First-principles data

## Ca4BiTe2I in I4/mmm, (100) surface, 15.8 Å film
vdW-DF2 results
ionization potential: 4.33 eV

## NiIrSi in P4/nmm, neutral Ir-on-Ni antisite (Ir(Ni)), cell size N_atoms = 24
MS-B86bl results
DOS within ~0.4 eV of E_F: 0.767 states/eV per atom

## Zr2MoHfSe8 in C2/m
PBEsol+DMFT results
largest long-lived d-shell local moment in the paramagnetic state: 1.258 Bohr magnetons
highest instantaneous on-site magnetic moment of the d electrons: 2.138 Bohr magnetons
quasi-particle mass in units of the bare band mass: 1.770

## Sn4NiPd(101) surface in P4/mmm, thickness t = 3.7 Å
r²SCAN results
mean NN distance: 2.662 Å
film thickness (nucleus to nucleus): 1.745 Å
shortest interatomic distance: 2.617 Å